DFT results

We ran r2SCAN meta-GGA on Na2LiUS4 (space group P2/m) and found that its net moment is 0.00 μB per atom.